Calculated properties

Crystal; Symmetry; Case; Method; Remark; Result
tetragonal CoCu2; I4/mmm, #139; -; r2SCAN; doubtful: it includes the strain energy of another functional's geometry; formation energy 0.1 eV per atom
orthorhombic SrCaIrPtSn4; Amm2, #38; -1% biaxial strain in the (001) plane; PBEsol; -; "density of states within about 0.2 eV of the Fermi level 0.386 states/eV per atom; energy relative to the unstrained cell 2.487 meV/atom; mean in-plane stress, positive in tension -1.792 GPa"